DFT results

clean Si(001)-2×1, reaction GeH3SiH3(g) → GeH2SiH3* + H* (dissociative adsorption) at the two atoms of one dimer (bare Si and bare Si), 2.36 nm² cell by RPBE//r2SCAN+rVV10 (remark: not checked against measurements) => E(pre-reaction complex) − E(surface) − E(gas-phase reactant) 0.06 eV, reaction energy ΔEr with respect to the isolated reactants -1.74 eV
α-cristobalite SiO2(101) with a single-silanol density of 4.9 nm⁻², reaction O-H* + BMe3 → O-BMe2* + CH4 (first ligand exchange), periodic cell with a 1.63 nm² cross section by HSE06-D3(BJ)//r2SCAN+rVV10 (remark: not checked against measurements) => E(pre-reaction complex) − E(surface) − E(gas-phase reactant) -0.40 eV, overall reaction energy ΔE (isolated reactants → isolated products) -1.54 eV, ΔE_rxn from separated reactants to products still adsorbed on the surface -1.68 eV, gaseous product desorption energy 0.14 eV